With optB86b-vdW, we obtain for a 5-layer stack of WSe2 in AbA BcB CbC BcB AbA stacking (stacking written from the bottom layer up, anion sites capitalized) (remark: not checked against measurements) a spacing between the facing atomic planes of layers 1 and 2 (from the bottom) of 3.198 Å, a spacing between the facing atomic planes of layers 2 and 3 (from the bottom) of 3.188 Å, a spacing between the facing atomic planes of layers 3 and 4 (from the bottom) of 3.188 Å and a spacing between the facing atomic planes of layers 4 and 5 (from the bottom) of 3.198 Å. Calculations on MoS2 (3 ML, layer sequence AbA BcB AbA) (stacking written from the bottom layer up, anion sites capitalized) with optB86b-vdW (remark: not checked against measurements) yield a spacing between the facing atomic planes of layers 1 and 2 (from the bottom) of 3.038 Å and a spacing between the facing atomic planes of layers 2 and 3 (from the bottom) of 3.038 Å. With rev-vdW-DF2, we obtain for a 3-layer stack of BN in Ab Ca Ab stacking (sites lettered from the bottom, anions in capitals) (remark: not checked against measurements) a spacing between the facing atomic planes of layers 1 and 2 (from the bottom) of 3.270 Å and a spacing between the facing atomic planes of layers 2 and 3 (from the bottom) of 3.270 Å. Calculations on a 7-layer stack of MoSe2 in AbA BcB CaC AbA BcB CaC AbA stacking (sites lettered from the bottom, anions in capitals) with r²SCAN+rVV10 yield a spacing between the facing atomic planes of layers 1 and 2 (from the bottom) of 3.253 Å, a spacing between the facing atomic planes of layers 2 and 3 (from the bottom) of 3.243 Å, a spacing between the facing atomic planes of layers 3 and 4 (from the bottom) of 3.239 Å, a spacing between the facing atomic planes of layers 4 and 5 (from the bottom) of 3.239 Å, a spacing between the facing atomic planes of layers 5 and 6 (from the bottom) of 3.242 Å and a spacing between the facing atomic planes of layers 6 and 7 (from the bottom) of 3.252 Å. With r²SCAN+rVV10, we obtain for 5-layer WS2 with AbA CaC AbA CaC AbA stacking (stacking written from the bottom layer up, anion sites capitalized) a spacing between the facing atomic planes of layers 1 and 2 (from the bottom) of 3.132 Å, a spacing between the facing atomic planes of layers 2 and 3 (from the bottom) of 3.121 Å, a spacing between the facing atomic planes of layers 3 and 4 (from the bottom) of 3.121 Å and a spacing between the facing atomic planes of layers 4 and 5 (from the bottom) of 3.132 Å. Calculations on a 3-layer stack of InSe in AbbA CaaC AccA stacking (sites lettered from the bottom, anions in capitals) with optB86b-vdW (remark: not checked against measurements) yield a spacing between the facing atomic planes of layers 1 and 2 (from the bottom) of 3.014 Å and a spacing between the facing atomic planes of layers 2 and 3 (from the bottom) of 3.078 Å.